First-principles data

According to r2SCAN with spin-orbit coupling, orthorhombic ScAsTe (#62) has an E_inv (r2SCAN, negative for inverted bands) of 0.35 eV.

According to r2SCAN with spin-orbit coupling, orthorhombic InAsTe (#62) has an E_inv (r2SCAN, negative for inverted bands) of 0.71 eV.

According to r2SCAN with spin-orbit coupling, orthorhombic ZrAsTe (#71) has an E_inv (r2SCAN, negative for inverted bands) of -1.83 eV.